Calculated properties

Within r²SCAN, Sr4Ni2Cr2O11 (space group C2/m) is found to have a theoretical bandgap of 0.19 eV.